Computed values

* PdY in No. 63, single-crystalline, (110) top surface, in-plane current with I ⟂ [001], specularity parameter p = 0 at all surfaces: r2SCAN + a Boltzmann size-effect model (remark: not checked against measurements; its bulk resistivity comes from a calculation that missed its lab check) electrical resistivity at T = 295 K for a square cross-section interconnect line with 5 nm width 82.0 uOhm cm, electrical resistivity at T = 295 K for a square cross-section interconnect line with 10 nm width 52.8 uOhm cm, electrical resistivity at T = 295 K for a square cross-section interconnect line with 20 nm width 38.3 uOhm cm
* Cu2Si2Y in No. 139, grain-boundary-free, perfectly rough surfaces (p = 0), orientationally averaged: PBEsol + a Boltzmann size-effect model (remark: not checked against measurements; its bulk resistivity comes from a calculation that missed its lab check) electrical resistivity at T = 295 K for a square cross-section interconnect line with 5 nm width 39.0 uOhm cm, electrical resistivity at T = 295 K for a square cross-section interconnect line with 10 nm width 24.1 uOhm cm, electrical resistivity at T = 295 K for a square cross-section interconnect line with 20 nm width 16.5 uOhm cm, electrical resistivity at T = 295 K for a square cross-section interconnect line with 50 nm width 11.9 uOhm cm
* Heusler AlCu2Hf in No. 225, grain-boundary-free, perfectly rough surfaces (p = 0), orientationally averaged: r2SCAN + SOC + a Boltzmann size-effect model (remark: not checked against measurements; its bulk resistivity comes from a calculation that missed its lab check) electrical resistivity at T = 295 K for a square cross-section interconnect line with 5 nm width 36.7 uOhm cm, electrical resistivity at T = 295 K for a square cross-section interconnect line with 10 nm width 24.5 uOhm cm, electrical resistivity at T = 295 K for a square cross-section interconnect line with 20 nm width 18.5 uOhm cm, electrical resistivity at T = 295 K for a square cross-section interconnect line with 50 nm width 15.1 uOhm cm
* C15 Al2Ca, single-crystalline, (110) top surface, in-plane current with I ⟂ [1-10], specularity parameter p = 0 at all surfaces: r2SCAN + a Boltzmann size-effect model (remark: not checked against measurements; its bulk resistivity comes from a calculation that missed its lab check) electrical resistivity at T = 295 K for a square cross-section interconnect line with 5 nm width 39.8 uOhm cm, electrical resistivity at T = 295 K for a square cross-section interconnect line with 10 nm width 24.3 uOhm cm, electrical resistivity at T = 295 K for a square cross-section interconnect line with 20 nm width 16.6 uOhm cm
* B19 IrW, single-crystalline, (010) top surface, in-plane current with I ⟂ [100], specularity parameter p = 0 at all surfaces: r2SCAN + a Boltzmann size-effect model (remark: not checked against measurements; its bulk resistivity comes from a calculation that missed its lab check) electrical resistivity at T = 295 K for a square cross-section interconnect line with 5 nm width 30.2 uOhm cm, electrical resistivity at T = 295 K for a square cross-section interconnect line with 10 nm width 20.5 uOhm cm, electrical resistivity at T = 295 K for a square cross-section interconnect line with 20 nm width 15.7 uOhm cm
* LaCu2 in P6/mmm, (11-20) top surface, current in that plane and perpendicular to [0001], single crystal with fully diffuse surfaces: r2SCAN + a Boltzmann size-effect model (remark: not checked against measurements; its bulk resistivity comes from a calculation that missed its lab check) electrical resistivity at T = 295 K for a square cross-section interconnect line with 5 nm width 34.0 uOhm cm, electrical resistivity at T = 295 K for a square cross-section interconnect line with 10 nm width 24.9 uOhm cm, electrical resistivity at T = 295 K for a square cross-section interconnect line with 20 nm width 20.4 uOhm cm
* ε1-copper germanide, top-surface normal (111), J in the surface plane, J ⊥ [10-1], single crystal, p = 0, b > a setting: r2SCAN + a Boltzmann size-effect model (remark: not checked against measurements; its bulk resistivity comes from a calculation that missed its lab check) electrical resistivity at T = 295 K for a square cross-section interconnect line with 5 nm width 26.2 uOhm cm, electrical resistivity at T = 295 K for a square cross-section interconnect line with 10 nm width 16.8 uOhm cm, electrical resistivity at T = 295 K for a square cross-section interconnect line with 20 nm width 12.0 uOhm cm
* D022 HfGa3 in I4/mmm, (100) top surface, current in that plane and perpendicular to [010], single crystal with fully diffuse surfaces: r2SCAN + a Boltzmann size-effect model (remark: not checked against measurements; its bulk resistivity comes from a calculation that missed its lab check) electrical resistivity at T = 295 K for a square cross-section interconnect line with 5 nm width 38.9 uOhm cm, electrical resistivity at T = 295 K for a square cross-section interconnect line with 10 nm width 25.8 uOhm cm, electrical resistivity at T = 295 K for a square cross-section interconnect line with 20 nm width 19.0 uOhm cm